{"formula": "wurtzite GaN", "case": "Mn–Sc complex (Mn(Ga)–Sc(Ga)), charge 0, spin 2, about Cs symmetry, nucleus: Ga with 4 N at 1.94 to 1.95 Å, 3.13 Å from the atom with the most spin, mean of 2 alike", "xc": "r2SCAN on HSE06 geometries", "remark": "the isotropic part lacks core polarization; in a test radical the isotropic part was over 25% off the all-electron value", "A_iso(⁶⁹Ga) [MHz]": 17.0, "Ga-69 dipolar hyperfine constant A_dip (A∥ = A_iso + 2A_dip) [MHz]": 0.90}
{"formula": "sinoite (Si2N2O)", "case": "Co atom occupying a Si lattice site (Co(Si)), total magnetic moment 4 μB for q = -1 and 3 μB for q = -2", "xc": "DD-r2SCAN", "remark": "such values missed their lab check", "vertical PL energy, conduction band electron captured by the defect at q = -1 [eV]": 2.99, "vertical defect-to-conduction-band transition energy, initial charge -2 [eV]": 4.65, "vertical emission energy for recombination of a valence band hole with the defect in charge state -2 [eV]": 3.40, "vertical photoionisation energy for hole release from charge state -1 [eV]": 5.06}
{"formula": "vapor-phase conversion of HfH2F2 and SiH4 into HfH3F and SiH3F by exchange of ligands", "xc": "transition-state theory with Eckart tunneling on PW6B95-D3(BJ)//ωB97X-D3(BJ)", "remark": "not checked against measurements", "common logarithm of the high-pressure limiting rate coefficient in cm³ molecule⁻¹ s⁻¹ at 100 °C": -26.9, "common logarithm of the high-pressure limiting rate coefficient in cm³ molecule⁻¹ s⁻¹ at 200 °C": -24.0, "common logarithm of the high-pressure limiting rate coefficient in cm³ molecule⁻¹ s⁻¹ at 300 °C": -22.1, "common logarithm of the high-pressure limiting rate coefficient in cm³ molecule⁻¹ s⁻¹ at 400 °C": -20.7}
{"formula": "amorphous GeS2", "case": "one HF molecule", "xc": "PBE0-D3(BJ) on r2SCAN+rVV10 geometries", "remark": "not checked against measurements; a learned potential made the glass", "overall permeation barrier along the optimal minimum-energy path (MEP) through the glass, referenced to the isolated gas species (5-cell median) [eV]": -0.04, "median E_a for diffusion (highest transition state on the easiest route through the glass vs. the most stable site, n = 5 cells) [eV]": 0.39}
{"formula": "N replacing O near the interface of an amorphous Al2O3 layer on amorphous InGa3Zn2O8", "case": "a-Al2O3 side, 5.2 Å from interface 1, site with 4 Al nearest neighbors", "xc": "hybrid DFT (HSE06)", "remark": "one site in one model; this method missed its lab check", "A_iso(14N) of the atom with the highest spin population, q = +2 [MHz]": 26.3}
{"formula": "the reaction Al(CH3CH(CH2)CH3)(EtCp)* → Al(EtCp)* + CH3CH(CH2)CH3* on Al-terminated RuAl(100)", "xc": "r2SCAN+rVV10//rev-vdW-DF2", "remark": "the same calculation in rev-vdW-DF2 missed its lab check", "activation energy from the adsorbed reactant [eV]": 0.99}
{"formula": "a free-standing (110) film of 10 cation layers cut from rock salt (Fm-3m) ZnO", "case": "2×2 cell, with 5 H2O taken up on each face per 51 Å² cell", "xc": "r2SCAN+rVV10", "remark": "not checked against measurements", "mean cation q_Bader (cation layer 1 from the surface, two-face average) [e]": 1.34, "mean cation q_Bader (cation layer 2 from the surface, two-face average) [e]": 1.34, "mean cation q_Bader (cation layer 3 from the surface, two-face average) [e]": 1.32, "mean cation q_Bader (cation layer 4 from the surface, two-face average) [e]": 1.32, "mean cation q_Bader (cation layer 5 from the surface, two-face average) [e]": 1.32}
{"formula": "an O vacancy near the interface of amorphous HfO2 on monolayer WS2", "case": "5.1 Å into the amorphous HfO2 from interface 2, at a site bonded to 3 Hf", "xc": "HSE06+D3(BJ)", "remark": "one site in one model; one charge is only metastable; the defect moves or rebonds away from this site; not converged with the cell's size; a lower structure may be missing; this method missed its lab check; includes rebonding", "vertical transition level ε_v(+1 → +2) above the monolayer WS2 valence band maximum [eV]": 0.54, "mass-weighted atomic displacement on charge capture or emission, ΔQ (+2/+1) [amu^½ Å]": 17.8}
{"formula": "single Na adatom on monolayer MoTe2", "xc": "r2SCAN+rVV10", "shortest distance to an Te atom at the most stable adsorption site [angstrom]": 3.06, "adsorption height at the most stable site, measured from the clean surface's topmost atom [angstrom]": 2.26, "net atomic charge from Bader analysis at the most stable site [e]": 0.88, "magnitude of the adatom's Hirshfeld magnetic moment (spin only) at the lowest-energy site [μB]": 0.00}
{"formula": "the aqueous oxidation of the Si-Si bond of Si(AsH2)(SiH3)(OH)-SiH3 (a cluster model of silicon with arsenic) by H2O2", "case": "3 further explicit waters, etchant at 1 mol/L, multistep oxidation", "xc": "ωB97M-V/C-PCM//B3LYP-D4", "remark": "this method missed its lab check", "ΔG(INT1, adduct) at 25 °C relative to separated reactants [kJ/mol]": 81.5, "relative free energy at 25 °C of the adduct formed as the second intermediate, with the sum of the isolated reactants set to zero [kJ/mol]": 71.7, "Gibbs energy of the third transition state relative to the separated reactants (Si-O forms, Si-Si breaks, O-O breaks and 3 H transfers, 25 °C) [kJ/mol]": 90.9}
{"formula": "SiF3I adsorbed on Si-terminated ZrSi2(021) (axes c < a < b)", "xc": "RPBE//rev-vdW-DF2", "remark": "the same calculation in rev-vdW-DF2 missed its lab check", "E_ads (negative if bound) [eV]": 0.21, "formation energy ΔE_f with respect to gaseous HF, SiH4, HI and H2 [eV]": -3.77}
{"formula": "amorphous oxide of In and Zn in the atomic ratio 1:3", "case": "O atom (bonded to 3 In and 1 Zn at 2.10 to 2.20 Å), no defects, quench #6", "xc": "r2SCAN with semicore states", "remark": "such values missed their lab check; a learned potential made the glass", "¹⁷O NMR quadrupolar coupling parameter C_Q [MHz]": 2.31}
{"formula": "MgZn7Se8", "sg": "F-43m", "case": "Ru on Mg's site, an ordered alloy", "xc": "r2SCAN with HSE06 band edges", "remark": "less sure for a partly filled d or f shell; the host's gap may be too narrow", "double donor level (+/2+) above E_v [eV]": 0.65, "double donor level (+/2+) below E_c [eV]": 1.85, "donor level (0/+) above E_v [eV]": 1.21, "donor level (0/+) below E_c [eV]": 1.28, "acceptor level (−/0) above E_v [eV]": 1.92, "acceptor level (−/0) below E_c [eV]": 0.58}
{"formula": "layered h-Al0.67Sc0.33N (constrained flat) doped with 8.33 cat.% Si and with C on 8.33% of the anion sites", "case": "fully relaxed Al28Sc16Si4C4N44 supercell, one special quasi-random structure", "xc": "r2SCAN+rVV10", "volume per cation [Å^3]": 21.84, "c/a": 1.268}
{"formula": "bare Ge(100) slab with p(2×2) dimer buckling", "case": "Cl atom (in Cl2P; bonded to P; one of 2 alike) of reacted PCl3 (split into Cl2P (on Ge) and Cl (on Ge)), at a coverage of 0.78/nm²", "xc": "r2SCAN+rVV10", "remark": "other products may be lower", "r(Cl-P) [angstrom]": 2.09, "height relative to the topmost heavy atom of the surface before adsorption [angstrom]": 1.2}
{"formula": "amorphous Al2O3 bearing 7.2 fluorine atoms per square nanometer", "case": "C atom (bonded to H and 2 C; one of 3 alike) of intact adsorbed MgCp2, at a coverage of 0.90/nm²", "xc": "PBEsol ΔSCF on r2SCAN+rVV10 geometries", "remark": "not checked against measurements; one small patch, and a learned potential made the glass; the surface is metastable, as it has a lower form; partly dissociated, with a bond stretched by over 18%; a bond of the surface opens", "chemical shift of the C 1s binding energy against C with H, 2 C and Mg neighbours in magnesocene vapour [eV]": 0.67}